Calculated properties

compound	symmetry	functional	result
AgF₇V	No. 74	r2SCAN+U	formation energy -2.3 eV per atom
Cu2(PO4)(OH)	Pnnm	DFT-r2SCAN	largest atomic moment 0.70 μB; magnetisation 0.00 T; lead of parallel spins over the best other order -21 meV per magnetic atom
NaLu3O5	Cm	r2SCAN+rVV10	volume 14 Å³ per atom
HfTaB4	P6/mmm	DFT-r2SCAN	volume 9 Å³ per atom
CuIn₃Sb₂Se₂	No. 115	r2SCAN+rVV10	formation energy -0.3 eV per atom
BaSi₂Te₆Zn	No. 1	HSEsol	computed band gap 2.0 eV
chalcopyrite copper iron sulfide	-	r2SCANh	magnetic moment 0.0 μB per atom
Li17Cr7O24	C2	DFT-r2SCAN	density 3.62 g/cm³; cohesive energy 4.69 eV/atom